Computed values

Task: estimate the AM05 result for Sn$_{Al}$ in RuNiGaAl [Pmmm, orthorhombic] (12.5% Sn substitution).
Answer: mean density of states in a window of roughly ±0.4 eV centred on E$_F$ 0.374 states/eV per atom

Q: What does GGA-PBEsol give for neutral Ge$_{Ta}$ in Ta$_4$VGe$_3$ [C2/c, monoclinic] (periodic cell with 32 atoms)?
A: The mean density of states in a window of roughly ±0.4 eV centred on E$_F$ is 0.559 states/eV per atom.

Task: estimate the r2SCAN+SOC result for Zr substituting for Ti (next to 12 Co and 4 Ti) in Ti3NbCo8 [Cm] (1 in 9).
Answer: mean density of states in a window of roughly ±0.4 eV centred on E$_F$ 1.327 states/eV per atom

Q: What does MS-B86bl give for Ge$_{Si}$ in Ti$_2$VSi$_2$ [P4/mbm, tetragonal] (1 out of 12)?
A: The mean density of states in a window of roughly ±0.4 eV centred on E$_F$ is 0.593 states/eV per atom.